First-principles data

Q: What does RPBE ΔSCF on r2SCAN+rVV10 geometries give for a C atom (in CH3; bonded to 3 H, and to Si of the surface) of reacted AlMe2(OiPr) (split into C4H10AlO (on Ni and Si) and CH3 (on Si)) on clean (010) face of orthorhombic NiSi (Pnma, shortest axis b) (surface coverage 0.44 nm⁻²) (remark: its lab check passed, but had no case like this; the thin slab distorts; the surface is metastable, as it has a lower form; other products may be lower)?
A: The C 1s core-electron binding energy (CEBE) from E$_{F}$ on a scale anchored to one measured line is 283.64 eV.

Q: What does r2SCAN ΔSCF on r2SCAN+rVV10 geometries give for a C atom (bonded to 3 H and Al) of intact adsorbed AlMe2(OiPr) on bare Rh(111) slab (surface coverage 1.01 nm⁻²) (remark: its lab check passed, but had no case like this; partly dissociated, with a bond stretched by over 18%; at best metastable, as a reacted form is lower)?
A: The C 1s core-electron binding energy (CEBE) from E$_{F}$ on a scale anchored to one measured line is 283.19 eV.

Task: estimate the PBEsol ΔSCF on r2SCAN+rVV10 geometries result for a C atom (in C6H19N2Si, which has no bond to the surface; bonded to 3 H and Si; C-Si 1.85 Å) of reacted SiMe2(NMe2)2 (turned into C6H19N2Si (with H from the slab, with no bond to the surface)) on anatase TiO$_{2}$(001) hydroxylated to 4.7 terminal OH groups/nm² (surface coverage 0.78 nm⁻²) (remark: its lab check passed, but had no case like this; the real surface's full reconstruction is left out; other products may be lower).
Answer: C 1s core-level binding energy (CLBE, from the surface's pre-adsorption vacuum level, aligned to one measured peak) 290.46 eV

Task: estimate the PBEsol ΔSCF on r2SCAN+rVV10 geometries result for a C atom (in C3H7Si; bonded to 2 H, C and Si) of reacted Si(nPr)Cl3 (split into C3H7Si (on Mo) and 3 × Cl (on Mo)) on bare Mo(110) (coverage 0.89 per nm²) (remark: its lab check passed, but had no case like this; other products may be lower).
Answer: C 1s core-electron binding energy (CEBE) from E$_{F}$ on a scale anchored to one measured line 283.94 eV

Task: estimate the r2SCAN ΔSCF on r2SCAN+rVV10 geometries result for a C atom (bonded to 3 H and N; one of 6 alike) of intact adsorbed Al(NMe2)3 on bare Ru(0001) (coverage 0.99 per nm²) (remark: its lab check passed, but had no case like this).
Answer: C 1s core-electron binding energy (CEBE) from E$_{F}$ on a scale anchored to one measured line 285.45 eV

Task: estimate the PBEsol ΔSCF on r2SCAN+rVV10 geometries result for a C atom (bonded to 2 O and C, and to Ru of the surface) of intact adsorbed CF3COOH on pristine RuAl (110) facet (surface coverage 1.00 nm⁻²) (remark: its lab check passed, but had no case like this).
Answer: C 1s core-electron binding energy (CEBE) from E$_{F}$ on a scale anchored to one measured line 287.06 eV

Q: What does PBEsol ΔSCF on r2SCAN+rVV10 geometries give for a C atom (in C4H12N2Si; bonded to 3 H and N; one of 3 alike) of the adsorbed product of the step O-SiH(NMe2)2* + H → O-SiH(NMe2)(NMeCH2)* + H2 (earlier: SiH(NMe2)3 binds at O-H and loses NMe2 as HNMe2) on α-cristobalite SiO2(101) with 4.9 single silanols per nm² (coverage 0.61 per nm²) (remark: its lab check passed, but had no case like this; the product may have lower forms)?
A: The C 1s core-level binding energy (CLBE, from the surface's pre-adsorption vacuum level, aligned to one measured peak) is 291.22 eV.

Q: What does PBEsol ΔSCF on r2SCAN+rVV10 geometries give for a C atom (in C2F3O2; bonded to 2 O and C) of reacted CF3COOH (split into C2F3O2 (on Al) and H (on O)) on bare α-Al2O3(0001) (coverage 0.73 per nm²) (remark: its lab check passed, but had no case like this; other products may be lower; less sure, as electrons probably drifted into a level that the hole pulls down)?
A: The C 1s core-level binding energy (CLBE, from the surface's pre-adsorption vacuum level, aligned to one measured peak) is 294.19 eV.

Task: estimate the PBEsol ΔSCF on r2SCAN+rVV10 geometries result for a C atom (bonded to 2 H, C and Ru, and to 2 W of the surface) of intact adsorbed (2,4-dimethylpentadienyl)(ethylcyclopentadienyl)ruthenium on bare W(110) (coverage 0.88 per nm²) (remark: its lab check passed, but had no case like this; partly dissociated, with a bond stretched by over 18%).
Answer: C 1s core-electron binding energy (CEBE) from E$_{F}$ on a scale anchored to one measured line 284.74 eV

Task: estimate the RPBE ΔSCF on r2SCAN+rVV10 geometries result for a C atom (in C5H9O2; bonded to 4 C) of reacted tBuCOOH (split into C5H9O2 (on Ti) and H (on Ti)) on pristine TiN (100) facet (surface coverage 0.86 nm⁻²) (remark: its lab check passed, but had no case like this; other products may be lower; the hole is probably overscreened in this small cell; a charge-transfer final state, so the main line may lie higher).
Answer: C 1s core-electron binding energy (CEBE) from E$_{F}$ on a scale anchored to one measured line 286.25 eV

Q: What does PBEsol ΔSCF on r2SCAN+rVV10 geometries give for a C atom (in C2H5O2; bonded to H, 2 O and C) of reacted acetic acid (turned into C2H5O2 (with H from the slab, on Si)) on H/Si(111) (1 ML, one H on each top Si) (surface coverage 0.87 nm⁻²) (remark: other products may be lower)?
A: The C 1s core-level binding energy (CLBE, from the surface's pre-adsorption vacuum level, aligned to one measured peak) is 292.57 eV.

Q: What does RPBE ΔSCF on r2SCAN+rVV10 geometries give for a C atom (bonded to 3 H and N; one of 6 alike) of gaseous tris(dimethylamido)(methyl)tin (SnMe(NMe2)3) (isolated gas-phase molecule)?
A: The C 1s binding energy (referenced to the vacuum level, calibrated to one measured line) is 290.77 eV and the E$_{B}$(C 1s) − E$_{B}$(C 1s of C bonded to 4 H in gas-phase CH$_{4}$) is -0.07 eV.

Task: estimate the PBEsol ΔSCF on r2SCAN+rVV10 geometries result for a C atom (bonded to 2 H and 2 C; C-C 1.50 to 1.53 Å; one of 2 alike) of gaseous cyclohexene (isolated molecule).
Answer: C 1s binding energy (referenced to the vacuum level, calibrated to one measured line) 290.56 eV and E$_{B}$(C 1s) − E$_{B}$(C 1s of C bonded to 4 H in gas-phase CH$_{4}$) -0.28 eV

Q: What does HSE06 ΔSCF on r2SCAN+rVV10 geometries give for a C atom (bonded to O and Co; one of 3 alike) of gaseous tricarbonyl(nitrosyl)cobalt (Co(CO)3(NO)) (isolated gas-phase molecule)?
A: The C 1s binding energy (referenced to the vacuum level, calibrated to one measured line) is 294.28 eV and the E$_{B}$(C 1s) − E$_{B}$(C 1s of C bonded to 4 H in gas-phase CH$_{4}$) is 3.44 eV.

Q: What does r2SCAN ΔSCF on r2SCAN+rVV10 geometries give for a C atom (in C3H9Si; bonded to 3 H and Si; one of 3 alike) of the adsorbed product of the step O-H* + SiMe3(NMe2) → O-SiMe3* + HNMe2 on hydroxyl-covered hexagonal La$_{2}$O$_{3}$(0001) bearing 10.0 OH groups per square nanometer (surface coverage 0.83 nm⁻²) (remark: its lab check passed, but had no case like this; one of several forms of this termination; the surface is metastable, as it has a lower form; the product may have lower forms; a little less sure, as it converged slowly)?
A: The C 1s core-level binding energy (CLBE, from the surface's pre-adsorption vacuum level, aligned to one measured peak) is 288.19 eV.

Q: What does PBEsol ΔSCF on r2SCAN+rVV10 geometries give for a C atom (in C5H13O2Si; bonded to 2 H and 2 C) of the adsorbed product of the step N-H* + Si(nPr)(OMe)3 → N-Si(nPr)(OMe)2* + MeOH on β-Si$_{3}$N$_{4}$(0001) surface with 6.0 NH$_{2}$ and 6.0 NH groups per nm² (surface coverage 0.67 nm⁻²) (remark: its lab check passed, but had no case like this; the product may have lower forms)?
A: The C 1s core-level binding energy (CLBE, from the surface's pre-adsorption vacuum level, aligned to one measured peak) is 289.26 eV.

Task: estimate the HSE06 ΔSCF on r2SCAN+rVV10 geometries result for a C atom (bonded to 2 H and 2 C; C-C 1.52 to 1.53 Å) of gaseous butylamine (BuNH2) (isolated molecule).
Answer: C 1s binding energy (referenced to the vacuum level, calibrated to one measured line) 290.42 eV and E$_{B}$(C 1s) − E$_{B}$(C 1s of C bonded to 4 H in gas-phase CH$_{4}$) -0.42 eV

Q: What does RPBE ΔSCF on r2SCAN+rVV10 geometries give for a C atom (in CO; bonded to O, and to Ir of the surface) of reacted CoCp(CO)2 (split into C6H5CoO (on Ir) and CO (on Ir)) on 0.25 ML O(fcc)/Ir(111)-(2×2) (surface coverage 0.98 nm⁻²) (remark: its lab check passed, but had no case like this; other products may be lower)?
A: The C 1s core-electron binding energy (CEBE) from E$_{F}$ on a scale anchored to one measured line is 286.00 eV.

Task: estimate the r2SCAN ΔSCF on r2SCAN+rVV10 geometries result for a C atom (bonded to 3 H and O; one of 4 alike) of intact adsorbed Ti(OMe)4 on pristine NiAl (110) facet (surface coverage 1.08 nm⁻²) (remark: its lab check passed, but had no case like this).
Answer: C 1s core-electron binding energy (CEBE) from E$_{F}$ on a scale anchored to one measured line 286.40 eV

Task: estimate the r2SCAN ΔSCF on r2SCAN+rVV10 geometries result for a C atom (bonded to 3 H and O; one of 3 alike) of intact adsorbed SiPh(OMe)3 on hydroxylated monoclinic HfO$_{2}$($\bar{1}$11) surface (2.3 terminal OH/nm², 2.3 bridging OH/nm²) (surface coverage 0.76 nm⁻²) (remark: its lab check passed, but had no case like this).
Answer: C 1s core-level binding energy (CLBE, from the surface's pre-adsorption vacuum level, aligned to one measured peak) 291.19 eV

Q: What does RPBE ΔSCF on r2SCAN+rVV10 geometries give for a C atom (bonded to O and W, and to Ti of the surface) of intact adsorbed W(CO)6 on bare C54-TiSi2(001) (coverage 0.64 per nm²) (remark: its lab check passed, but had no case like this; the thin slab distorts; the surface is metastable, as it has a lower form; at best metastable, as a reacted form is lower)?
A: The C 1s core-electron binding energy (CEBE) from E$_{F}$ on a scale anchored to one measured line is 285.43 eV.

Q: What does r2SCAN ΔSCF on r2SCAN+rVV10 geometries give for a C atom (in C12H15Ru; bonded to H and 2 C; one of 3 alike) of reacted (benzene)(1,3-cyclohexadiene)ruthenium (turned into C12H15Ru (with H from the slab, on Si)) on Si$_{0.5}$Ge$_{0.5}$(100)(2×1) surface with one hydrogen atom bonded to each end of every dimer (surface coverage 0.82 nm⁻²) (remark: its lab check passed, but had no case like this; one random arrangement of the alloy; other products may be lower; less sure, as electrons probably drifted into a level that the hole pulls down)?
A: The C 1s core-level binding energy (CLBE, from the surface's pre-adsorption vacuum level, aligned to one measured peak) is 289.47 eV.

Q: What does HSE06 ΔSCF on r2SCAN+rVV10 geometries give for a C atom (bonded to 3 H and C; one of 3 alike) of gaseous (tert-butyl)phosphine (PH2(tBu)) (isolated gas-phase molecule)?
A: The C 1s binding energy (referenced to the vacuum level, calibrated to one measured line) is 290.54 eV and the E$_{B}$(C 1s) − E$_{B}$(C 1s of C bonded to 4 H in gas-phase CH$_{4}$) is -0.30 eV.

Q: What does HSE06 ΔSCF on r2SCAN+rVV10 geometries give for a C atom (bonded to 2 C and Si) of gaseous trimethoxy(phenyl)silane (SiPh(OMe)3) (isolated gas-phase molecule)?
A: The C 1s binding energy (referenced to the vacuum level, calibrated to one measured line) is 289.69 eV and the E$_{B}$(C 1s) − E$_{B}$(C 1s of C bonded to 4 H in gas-phase CH$_{4}$) is -1.15 eV.